| Formula | Space group | Theory | Formation energy [eV atom⁻¹] |
|---|---|---|---|
| InSbSe$_2$ | P4/mmm, tetragonal | DFT-r2SCAN | -0.29 |